Computed values

Within DD-r2SCAN, N at an interstitial site (N_{i}) in monoclinic gallium sesquioxide (net magnetization 1 μB (q = +2), 2 μB (q = +1), metastable geometry for q = +2) (remark: the host also self-traps holes; from an extrapolated curve; such barriers missed their lab check, and real ones can be far lower) is found to have a classical thermal barrier for hole capture from the 1D configuration-coordinate model, starting charge state +1 of 0.00 eV.